First-principles data

At the hybrid DFT (HSE06) level, Zn2SnSiSb2P2 (space group P1) shows a ρ of 4.872 g/cm³, an average nearest-neighbor distance ⟨d<sub>NN</sub>⟩ of 2.416 Å, a unit-cell edge length a of 5.866 Å, a unit-cell edge length b of 5.880 Å, a lattice constant c of 7.051 Å and a mean separation ⟨d⟩ between phosphorus and its 4 closest neighbors of 2.406 Å. According to DFT (r2SCAN), Zr<sub>5</sub>Cr (space group P4/mmm) has a ρ of 6.486 g/cm³, an average nearest-neighbor distance ⟨d<sub>NN</sub>⟩ of 3.034 Å, a unit-cell edge length a of 3.246 Å, a lattice constant c of 12.35 Å and a mean first-shell distance at the Zr site of 3.210 Å.